Calculated properties

The reaction Si-H* + Si2Cl6 → Si-Si(SiCl3)Cl2* + HCl (ligand exchange on a hydrogen-ended surface; SiCl3 = trichlorosilyl) on dimerized Si(100)-(2×1), θ(H) = 1 ML, one H on every dimer atom (1.18 nm² cell) was studied in transition-state theory on ωB97M-V//r2SCAN+rVV10 (remark: not checked against measurements), where its log10 of the number of barrier crossings per second per free site from the gas at 1 Torr, 100 °C equals -19.2, its log10 of the number of barrier crossings per second per free site from the gas at 1 Torr, 200 °C equals -14.9, its log10 of the number of barrier crossings per second per free site from the gas at 1 Torr, 300 °C equals -12.2, its log10 of the number of barrier crossings per second per free site from the gas at 1 Torr, 400 °C equals -10.2, its log10 k (s⁻¹) for barrier crossing from the adsorbed state, 100 °C equals -14.5 and its log10 k (s⁻¹) for barrier crossing from the adsorbed state, 200 °C equals -8.7.
The etch step (*O)Si(OH)3 + H2O(g) → *OH + Si(OH)4(g) (H2O breaking the last Si-O back bond; once the site has reacted with 1 H2O) on α-quartz SiO2(0001) surface with 9.7 geminal OH groups per nm² (1.44 nm² cell) was studied in transition-state theory on rev-vdW-DF2//r2SCAN+rVV10 (remark: r2SCAN+rVV10 missed its lab check on barriers; a higher saddle may lie on the way; the products lie above the transition state), where its decadic logarithm of the barrier-crossing frequency per vacant site in s⁻¹ from the gas at 1 Torr and 25 °C equals -11.0, its decadic logarithm of the barrier-crossing frequency per vacant site in s⁻¹ from the gas at 1 Torr and 250 °C equals -5.7, its decadic logarithm of the barrier-crossing frequency per vacant site in s⁻¹ from the gas at 1 Torr and 600 °C equals -2.9, its log₁₀ of the surface reaction rate constant k (s⁻¹) from the adsorbed state at 25 °C equals -9.9, its log₁₀ of the surface reaction rate constant k (s⁻¹) from the adsorbed state at 250 °C equals -0.4 and its log₁₀ of the surface reaction rate constant k (s⁻¹) from the adsorbed state at 600 °C equals 4.5.